1. NbTaGa6 (C2/m): r²SCAN density of states within about 0.2 eV of the Fermi energy 0.140 states/eV per atom